## monoclinic AlNbO<sub>4</sub>(100) (C2/m), t<sub>film</sub> = 17.5 Å
revPBE results
ionization energy: 7.42 eV